formula	space group	functional	interband absorption onset energy [eV]	localized surface plasmon resonance quality factor −ε$_{1}$/ε$_{2}$ at 633 nm	solar energy absorption of an opaque layer [%]	visible transmittance T$_{vis}$ at a film thickness of 10 nm [%]	average interband ε₂ between 800 and 2500 nm
AcCuO3	Pm-3m	r²SCAN	0.72	0.47	51	56	23